{"formula": "wurtzite Zn0.67Mg0.33O with Ga on 4.17% of the cation sites and compensating vacancies on 2.08% of the cation sites", "case": "stress-free, one quasi-random Zn29Mg16Ga2O48 cell, lowest unconstrained path found for polarization reversal in 48 formula units", "xc": "LDA", "remark": "not checked against measurements", "switching barrier Eb [meV per formula unit]": 37.2}
{"formula": "bixbyite yttria", "case": "F–N complex (F_O–N_O), charge -1, spin 1/2, about C1 symmetry, nucleus: O with 4 Y at 2.21 to 2.29 Å, 2.25 Å from the atom with the most spin", "xc": "DD-PBE0 on HSE06 geometries", "remark": "this charge is never the stable one", "isotropic hyperfine interaction with the oxygen-17 nucleus [MHz]": -14.8, "electron–nuclear dipolar coupling constant T for ¹⁷O (A∥ = A_iso + 2T) [MHz]": -3.73, "Voronoi spin population of the atom [electrons]": 0.069}
{"formula": "hydroxylated bixbyite In2O3(111), with 3.4 bridging OH per nm²", "case": "reaction O-Sn(tBu)(NMe2)2* + H2O → O-Sn(tBu)(NMe2)(OH)* + HNMe2 (co-reactant's ligand exchange; following O-H* + Sn(tBu)(NMe2)3 → O-Sn(tBu)(NMe2)2* + HNMe2; the grafted Sn is bonded to one O of the surface), 1.78 nm² cell", "xc": "r²SCAN+rVV10", "net charge of the reacting In atom from Bader analysis of the transition state [e]": 1.96, "net charge of the reacting Sn atom from Bader analysis of the transition state [e]": 2.02, "net charge of the reacting N atom from Bader analysis of the transition state [e]": -1.21, "net charge of the reacting O atom from Bader analysis of the transition state [e]": -1.22, "net charge of the reacting H atom from Bader analysis of the transition state [e]": 0.56}
{"formula": "the reaction HCl* → Cl* + H* on Si-terminated tetragonal WSi2(112) precovered with 12.1 F per nm²", "case": "1.24 nm² cell", "xc": "harmonic transition-state theory on rev-vdW-DF2", "remark": "this method missed its lab check on clean surfaces' barriers; the surface itself rearranges; the layer rearranges into a higher form than its reference, and a lower one may exist; the layer has a lower arrangement that the search missed; the search may have missed a lower arrangement of the layer; may include a further rebuilding of the surface; the saddle is mainly another motion than the bond's breaking", "common logarithm of the rate constant of the back reaction in s⁻¹ per site, at 300 °C and unit coverages": -2.2}
{"formula": "amorphous In-Ga-Zn-O (In:Ga:Zn = 2:1:3)", "case": "O atom (bonded to 2 In, 1 Ga and 1 Zn; to 2 In and 1 Zn without the defect; 2.82 Å from the defect) at interstitial H (charge -1; as a hydroxyl; nearest metals Zn at 2.3 Å, In at 2.5 Å, Zn at 2.6 Å, In at 2.8 Å and In at 2.8 Å)", "xc": "LAK on r²SCAN geometries", "remark": "such values missed their lab check; a learned potential made the glass; it may ionize in a larger cell; metals trap two of the electrons, and in HSE06 such forms are almost never as stable as charge +1", "¹⁷O QCC (C_Q) [MHz]": -2.14}
{"formula": "alpha-aluminum oxide", "sg": "R-3c", "case": "interstitial Ta (Ta_i), charge +2, spin 1/2, about Ci symmetry, nucleus: O with 4 Al at 1.90 to 2.22 Å and 1 Ta at 2.08 Å, 2.08 Å from the atom with the most spin, mean of 2 alike", "xc": "PBEsol on HSE06 geometries", "remark": "this charge is never the stable one", "isotropic hyperfine interaction with the oxygen-17 nucleus [MHz]": 0.78, "electron–nuclear dipolar coupling constant T for ¹⁷O (A∥ = A_iso + 2T) [MHz]": -5.05, "e²qQ/h for ¹⁷O [MHz]": -1.67, "Voronoi spin population of the atom [electrons]": 0.042}
{"formula": "a bilayer of GaSe-type Ga2SeTe (Te-Ga-Ga-Se from the bottom) on ZrSe2 in AbC BccB stacking", "case": "sites lettered from the bottom, anions in capitals, strained to a common lattice", "xc": "rev-vdW-DF2", "remark": "not checked against measurements; rough, as the gap is nearly or fully closed; sensitive to the choice of valence shells", "energy relative to AbC AbbA stacking [meV per unit cell]": 18.38, "vertical distance between the nearest atomic planes of adjacent layers [Å]": 3.293}
{"formula": "CH3OH* → CH3* + OH* on Mo(110) precovered with 8.0 O atoms/nm²", "case": "in-plane cell area 1.12 nm²", "xc": "harmonic transition-state theory on optB88-vdW//rev-vdW-DF2", "remark": "the same calculation in rev-vdW-DF2 missed its lab check on clean surfaces' barriers", "log10 k_fwd (s⁻¹) at 200 °C": 3.0, "log10 k_fwd (s⁻¹) at 300 °C": 4.9, "log10 k_fwd (s⁻¹) at 400 °C": 6.3, "common logarithm of the rate constant of the back reaction in s⁻¹ per site, at 300 °C and unit coverages": -5.7}
{"formula": "amorphous InGaO_x (In/Ga = 2/1)", "case": "In atom (with a share of the trapped electrons; neighbours O at 2.15, 2.15, 2.23, 2.25 and 2.33 Å; nearest metal In at 3.07 Å; 2.63 Å from the defect) at interstitial H (charge -1; as a hydroxyl; nearest metals In at 2.6 Å, In at 2.6 Å, Ga at 2.8 Å, Ga at 2.9 Å and In at 2.9 Å)", "xc": "r2SCAN", "remark": "a learned potential made the glass; it may ionize in a larger cell; metals trap two of the electrons, and in HSE06 such forms are almost never as stable as charge +1; includes a lasting rearrangement of the glass", "additional s electron count in the atom's sphere compared with its defect-free value": 0.06}
{"formula": "Cu at the coincidence boundary between Mo (110) and 3C-SiC (111) terminated by Si", "case": "0.84 nm² of interface per solute atom, surface cell ratio 6:5, relative rotation 19.5°, residual SiC strain 2.3% / 0.2%", "xc": "PBEsol", "remark": "the same calculation in r2SCAN missed its lab check; an idealized interface, with no sites tried inside the SiC; includes a transfer of charge that parted faces wouldn't have", "Rice-Wang strengthening energy per solute atom (positive = strengthening, negative = embrittling), solute remaining on the SiC surface [eV]": -0.45}
{"formula": "amorphous GaZnO_x (Ga/Zn = 5/1)", "case": "Ga atom (with a share of the trapped electrons; neighbours O at 1.90, 1.91 and 1.91 Å; nearest metal Ga at 2.47 Å; 1.51 Å from the defect) at an O vacancy with one H 2.8 Å away (charge -1; as H on metal; the missing O was bonded to 3 Ga; the metals nearest to the vacant site are Ga at 1.5 Å, Ga at 1.6 Å, Ga at 2.3 Å, Ga at 2.9 Å and Ga at 3.1 Å)", "xc": "LAK ΔSCF on r²SCAN geometries", "remark": "not checked against measurements; a learned potential made the glass; metals trap two of the electrons; without the cell's charged background, about 0.2 eV higher per unit of positive charge", "Ga 2p core-level binding energy shift relative to the Ga average in the defect-free film [eV]": -0.77}
{"formula": "3C-silicon carbide", "case": "C–C complex (C_Si–C_Si), 3C polytype, charge +1, spin 1/2, about Cs symmetry, nucleus: C with 4 Si at 1.88 to 1.89 Å, 2.93 Å from the atom with the most spin, mean of 2 alike", "xc": "PBEsol on HSE06 geometries", "A_iso(¹³C) [MHz]": 11.2, "anisotropic ¹³C HFC A_aniso (A∥ = A_iso + 2A_aniso) [MHz]": 4.39, "Voronoi spin population of the atom [electrons]": 0.041}